compound  method  shortest adsorbate-to-substrate Cu–Al bond distance [Å]  d_max(Cu-C) within the adsorbate [Å]  carbon–carbon bond length in the adsorbate [Å]
CuCp adsorbed on Al-terminated θ-CuAl2(001)  rev-vdW-DF2  2.40  2.25  1.43